Compound; System; Functional; Remark; Binding energy E_b of the hafnium 4f7/2 level with respect to the vacuum level of the surface without adsorbates (calibrated to one measured line) [eV]
clean m-HfO2(-111); "surface Hf atom (bonded to 6 O, and to Cl of the adsorbate; 1.3 Å below the adsorbate-free surface's top heavy atom; one of 2 alike) beside reacted SiH3Cl (split into SiH3 (on O) and Cl (on Hf)), coverage = 0.76/nm2"; r2SCAN ΔSCF on r2SCAN+rVV10 geometries; "its lab check passed, but had no case like this; its calibration, in a metal, may not carry over; other products may be lower; less sure for a transition metal in a compound"; 21.72